Calculated properties

Within r2SCAN, a silicon-for-antimony substitution in ordered Ga₀.₅Al₀.₅Sb₀.₅As₀.₅ [R3m] (1 in 7) is found to have a theoretical maximum bandgap in the neighbourhood of the Fermi energy of 0.666 eV and a theoretical HOMO-LUMO energy gap ΔE_HL of 0.000 eV. A tin-for-germanium substitution (site 1 of 3) in ordered Ge₀.₃₇₅Si₀.₆₂₅ [Pmm2] (1 in 12) was studied in HSE06@PBE, where its theoretical maximum bandgap in the neighbourhood of the Fermi energy equals 0.867 eV and its theoretical HOMO-LUMO energy gap ΔE_HL equals 0.867 eV.